According to DFT (PBEsol), TiMo2Nb3C3 in R3 has a wavenumber of the lowest-lying optical phonon at the Brillouin zone centre (negative if imaginary) of 172.4 cm^-1, an e-ph resistivity at 300 K (I ∥ ab) of 35.01 μΩ cm, an e-ph resistivity at 300 K (I ∥ c) of 34.81 μΩ cm, an electron-phonon coupling strength λ of 0.336 and a mean free path le of conduction electrons at 300 K of 5.771 nm. At the r2SCAN meta-GGA level, Cs2TlCl3 in Immm (+0.75% biaxial strain in the (001) plane) shows a theoretical lowest direct band-gap energy E_dir of 4.547 eV. According to LAK, hexagonal ScY₂Si₆ in #191 has a theoretical band-gap energy of 0.00 eV. At the SevenNet-0 (machine-learned potential) level, rhombohedral Zr₃Si₄C₇ in #160 shows an elastic modulus C44 of 31.32 GPa, a νH of 0.357, a longitudinal wave speed cL in a polycrystal of 7.844 km s⁻¹, a shear sound speed (polycrystalline) of 3.695 km s⁻¹ and a θD from elastic constants of 527.9 K.